compound	space group	functional	result
CsK₂Fe₃(P₂O₇)₂Cl	P-1, No. 2	r2SCAN+U	elastic constant C11 120 GPa; elastic constant C12 21.8 GPa; elastic constant C13 28.1 GPa; elastic constant C22 85.2 GPa; elastic constant C23 17.9 GPa; elastic constant C33 83.5 GPa
gold oxide (AuO)	P2₁/c, No. 14	r2SCAN meta-GGA	elastic constant C46 -9.9 GPa
palladium chromium oxide (PdCr₂O₆)	Pnnm, No. 58	r2SCAN+U	elastic constant C44 107 GPa; elastic constant C55 67.5 GPa; elastic constant C66 106 GPa
CoNiAl₂ intermetallic	P4/mmm, No. 123	r2SCAN meta-GGA	elastic constant C11 261 GPa; elastic constant C12 145 GPa; elastic constant C13 128 GPa; elastic constant C33 278 GPa; elastic constant C44 142 GPa; elastic constant C66 149 GPa
Fr₂TeO₂F₄	C2/m, No. 12	r2SCAN meta-GGA	elastic constant C44 10.4 GPa; elastic constant C55 10.2 GPa; elastic constant C66 12.8 GPa; elastic constant C15 -1.8 GPa; elastic constant C25 5.8 GPa; elastic constant C35 1.0 GPa
CaCu₂Zn₂ intermetallic	I4/mmm, No. 139	r2SCAN meta-GGA	elastic constant C11 95.8 GPa; elastic constant C12 51.2 GPa; elastic constant C13 69.8 GPa; elastic constant C33 98.6 GPa; elastic constant C44 32.0 GPa; elastic constant C66 20.3 GPa
potassium vanadium selenide (KV₅Se₈)	Cm, No. 8	r2SCAN meta-GGA	elastic constant C11 93.3 GPa; elastic constant C12 29.8 GPa; elastic constant C13 35.0 GPa; elastic constant C22 119 GPa; elastic constant C23 34.1 GPa; elastic constant C33 90.2 GPa
yttrium cobalt palladium carbide (Y₂CoPdC)	P4/mmm, No. 123	r2SCAN meta-GGA	elastic constant C11 222 GPa; elastic constant C12 60.1 GPa; elastic constant C13 42.6 GPa; elastic constant C33 321 GPa; elastic constant C44 32.2 GPa; elastic constant C66 52.3 GPa
Sr₃Au₂ intermetallic	R-3, No. 148	r2SCAN meta-GGA	elastic constant C11 42.2 GPa; elastic constant C12 17.8 GPa; elastic constant C13 26.0 GPa; elastic constant C33 50.0 GPa; elastic constant C44 11.7 GPa; elastic constant C14 -1.2 GPa
Rb2LiVCl6	C2/m	r2SCAN+U	elastic constant C11 40.4 GPa; elastic constant C12 14.1 GPa; elastic constant C13 10.9 GPa; elastic constant C22 40.4 GPa; elastic constant C23 11.3 GPa; elastic constant C33 46.4 GPa
Ti(CO₃)₂	P2₁/c, No. 14	r2SCAN meta-GGA	elastic constant C44 18.5 GPa; elastic constant C55 13.3 GPa; elastic constant C66 63.3 GPa; elastic constant C15 23.6 GPa; elastic constant C25 16.1 GPa; elastic constant C35 7.4 GPa
VPd₅Al intermetallic	P4/mmm, No. 123	r2SCAN meta-GGA	elastic constant C11 237 GPa; elastic constant C12 122 GPa; elastic constant C13 131 GPa; elastic constant C33 221 GPa; elastic constant C44 85.6 GPa; elastic constant C66 91.8 GPa